Computed values

| Crystal | Space group | Functional | Electron DOS effective mass [mₑ] | 300 K effective density of conduction-band states N_C [cm⁻³] | Spacing of the two lowest CBs [eV] | Hole effective mass [mₑ] | m*_DOS,h [mₑ] | Effective density of states at the valence band edge at room temperature [cm⁻³] |
|---|---|---|---|---|---|---|---|---|
| Nb3SeICl6 | P3m1 | r2SCAN+rVV10 | 6.3 | 4e+20 | 0.65 | 7.8 | 12 | 1e+21 |
| C₁₆H₁₈N₂O | #2 | r2SCAN+rVV10 | 7.5 | 5.1e+20 | 0.10 | 39 | 11 | 9.1e+20 |